At the hybrid DFT (HSE06) level, SnHgCu₂STe₂Se (space group No. 8) shows a lowest Γ-point phonon frequency excluding acoustic modes (imaginary reported as negative) of 31.28 cm⁻¹. According to r2SCAN+D3(BJ), rhombohedral Bi2Te3 (space group R-3m) (-3.6% uniaxial strain along [1-100]) has a lowest Γ-point phonon frequency excluding acoustic modes (imaginary reported as negative) of 38.47 cm⁻¹. At the hybrid DFT (HSE06) level, Cd₃MgS₂Se₂ (space group No. 160) (-2% biaxial strain in the (0001) plane) shows a lowest Γ-point phonon frequency excluding acoustic modes (imaginary reported as negative) of 54.43 cm⁻¹. According to rev-vdW-DF2, ZrS₂ (space group No. 186) (-4.5% biaxial strain in the (0001) plane) has a lowest Γ-point phonon frequency excluding acoustic modes (imaginary reported as negative) of 23.04 cm⁻¹. At the HSE12s level, CuIr₂Zr (space group No. 123) shows a lowest Γ-point phonon frequency excluding acoustic modes (imaginary reported as negative) of 109.0 cm⁻¹. At the DFT (PBEsol) level, BeHg2ZnTe4 (space group R3m) (+2.4% biaxial strain in the (10-10) plane) shows a lowest Γ-point phonon frequency excluding acoustic modes (imaginary reported as negative) of 20.18 cm⁻¹. According to AM05, CoSb₂ (space group No. 140) has a lowest Γ-point phonon frequency excluding acoustic modes (imaginary reported as negative) of 76.34 cm⁻¹. At the MACE-MPA-0 (machine-learned potential) level, AlCuBaSi₂ (space group No. 119) shows a lowest Γ-point phonon frequency excluding acoustic modes (imaginary reported as negative) of 46.36 cm⁻¹. At the DFT (r2SCAN) level, Ga3Al2As3P2 (space group Cm) (+2.25% shear strain between [001] and [010]) shows a lowest Γ-point phonon frequency excluding acoustic modes (imaginary reported as negative) of 74.56 cm⁻¹. At the PET-MAD-S 1.6 (machine-learned potential) level, Ca6Cu2AuBi3 (space group Immm) shows a lowest Γ-point phonon frequency excluding acoustic modes (imaginary reported as negative) of 31.39 cm⁻¹. At the DFT (PBEsol) level, Ga₂NiRuCa (space group No. 119) shows a lowest Γ-point phonon frequency excluding acoustic modes (imaginary reported as negative) of 99.31 cm⁻¹, a phonon-limited basal-plane resistivity at 300 K of 37.16 μΩ cm, a c-axis electron-phonon resistivity at 300 K of 178.2 μΩ cm, a λe-ph of 0.299 and an electron mean free path λ (300 K) of 5.888 nm. According to GFN1-xTB (tight binding), SiGe (space group No. 156) (at 3 GPa) has a lowest Γ-point phonon frequency excluding acoustic modes (imaginary reported as negative) of 47.13 cm⁻¹. At the DFT (r2SCAN) level, γ-AlTi (space group No. 123) (+1.2% shear strain between [001] and [110]) shows a lowest Γ-point phonon frequency excluding acoustic modes (imaginary reported as negative) of 277.6 cm⁻¹. At the DFT (r2SCAN) level, NbTiLa₂Ge₂ (space group No. 115) (+1% biaxial strain in the (001) plane) shows a lowest Γ-point phonon frequency excluding acoustic modes (imaginary reported as negative) of 77.07 cm⁻¹. At the DFT (r2SCAN) level, In₂SSe₂ (space group No. 9) shows a lowest Γ-point phonon frequency excluding acoustic modes (imaginary reported as negative) of 39.78 cm⁻¹, an average high-frequency dielectric constant of 6.080 and a n∞ (orientational average) of 2.466. At the DFT (r2SCAN) level, ScZn3InO6 (space group R3m) shows a lowest Γ-point phonon frequency excluding acoustic modes (imaginary reported as negative) of 56.93 cm⁻¹, an average high-frequency dielectric constant of 4.184 and a n∞ (orientational average) of 2.045. At the EAM (force field) level, Al₅Ag (space group No. 47) shows a lowest Γ-point phonon frequency excluding acoustic modes (imaginary reported as negative) of 68.57 cm⁻¹. According to DFT (PBEsol), MoWNbTa (space group No. 99) has a lowest Γ-point phonon frequency excluding acoustic modes (imaginary reported as negative) of 125.4 cm⁻¹, a phonon-limited basal-plane resistivity at 300 K of 4.276 μΩ cm, a c-axis electron-phonon resistivity at 300 K of 4.508 μΩ cm, a λe-ph of 0.244 and an electron mean free path λ (300 K) of 17.14 nm. At the DFT (PBEsol) level, WC-type NbN (-2% uniaxial strain along [11-20]) shows a lowest Γ-point phonon frequency excluding acoustic modes (imaginary reported as negative) of 532.0 cm⁻¹. According to DFT (r2SCAN), Hf2PdSi2 (space group Immm) has a lowest Γ-point phonon frequency excluding acoustic modes (imaginary reported as negative) of 118.7 cm⁻¹. According to hybrid DFT (HSE06), PtIr (space group No. 129) has a lowest Γ-point phonon frequency excluding acoustic modes (imaginary reported as negative) of 86.70 cm⁻¹. According to DFT (PBEsol), Si₂CGe (space group No. 42) (-2.4% uniaxial strain along [001], other dimensions held) has a lowest Γ-point phonon frequency excluding acoustic modes (imaginary reported as negative) of 141.2 cm⁻¹. According to PBEsol+U, V₂HfBaO₈ (space group No. 164) has a lowest Γ-point phonon frequency excluding acoustic modes (imaginary reported as negative) of -25.66 cm⁻¹. At the SevenNet-l3i5 (machine-learned potential) level, Zn₃HgSeTe₃ (space group No. 25) (+1.12% shear strain between [100] and [010]) shows a lowest Γ-point phonon frequency excluding acoustic modes (imaginary reported as negative) of 26.62 cm⁻¹.